{"formula": "W₂IrNi", "sg": "Pmm2", "xc": "DFT-HSE06", "S-wave velocity of the polycrystalline material [km s⁻¹]": 2.845, "Debye temperature derived from elastic moduli [K]": 393.0}
{"formula": "Sn2Ge4SiC", "sg": "Fmm2", "xc": "SevenNet-l3i5 (machine-learned potential)", "S-wave velocity of the polycrystalline material [km s⁻¹]": 2.081, "Debye temperature derived from elastic moduli [K]": 245.7}
{"formula": "LiCuInAlTeS₃", "sg": "P1", "xc": "PET-OMAD-S+D3(BJ) (machine-learned potential)", "S-wave velocity of the polycrystalline material [km s⁻¹]": 2.216, "Debye temperature derived from elastic moduli [K]": 267.6}
{"formula": "RuTeSe", "sg": "Pmn2₁", "xc": "DFT-PBEsol", "S-wave velocity of the polycrystalline material [km s⁻¹]": 3.048, "Debye temperature derived from elastic moduli [K]": 370.0}
{"formula": "ZnHgPb₂O₆", "sg": "R3", "xc": "DFT (LDA)", "S-wave velocity of the polycrystalline material [km s⁻¹]": 2.159, "Debye temperature derived from elastic moduli [K]": 307.8}
{"formula": "Zn₇SeS₅Te", "sg": "Cm", "xc": "Stillinger-Weber (force field)", "S-wave velocity of the polycrystalline material [km s⁻¹]": 2.680, "Debye temperature derived from elastic moduli [K]": 320.9}
{"formula": "LaYGaAl", "sg": "Amm2", "xc": "DFT-HSE06", "S-wave velocity of the polycrystalline material [km s⁻¹]": 2.687, "Debye temperature derived from elastic moduli [K]": 295.3}
{"formula": "AgTaWMo", "sg": "Pmmm", "xc": "DFT-HSE06", "S-wave velocity of the polycrystalline material [km s⁻¹]": 2.042, "Debye temperature derived from elastic moduli [K]": 269.8}
{"formula": "InGa₅NP₄As", "sg": "R3", "xc": "MACE-MPA-0+D3(BJ) (machine-learned potential)", "S-wave velocity of the polycrystalline material [km s⁻¹]": 2.804, "Debye temperature derived from elastic moduli [K]": 345.0}
{"formula": "Cs₂KRbAg₂Sb₂", "sg": "Pm", "xc": "PET-OMAD-S (machine-learned potential)", "S-wave velocity of the polycrystalline material [km s⁻¹]": 1.357, "Debye temperature derived from elastic moduli [K]": 134.0}
{"formula": "Mg₂PdO₄", "sg": "Cmmm", "xc": "DFT-PBEsol", "S-wave velocity of the polycrystalline material [km s⁻¹]": 3.893, "Debye temperature derived from elastic moduli [K]": 579.8}
{"formula": "Cs2KLa3Te5Se", "sg": "P1", "xc": "PET-MAD-S 1.6 (machine-learned potential)", "S-wave velocity of the polycrystalline material [km s⁻¹]": 1.813, "Debye temperature derived from elastic moduli [K]": 174.0}